Computed values

FeScO3 (space group Pm-3m) was studied in r²SCAN+U, where its average volume per atom equals 10.9 A^3/atom.
KLiSO4 (space group P63) was studied in DD-r²SCANH, where its theoretical VBM–CBM gap equals 10.20 eV.
Within GGA-PBE, magnesium peroxide (space group P6/mmm) is found to have a magnetization M of 0.00 μB per atom.
Within PBEsol with the coupling to phonons, PtMgScLi (space group F-43m) is found to have a Sommerfeld coefficient of 12.09 mJ/(mol K²).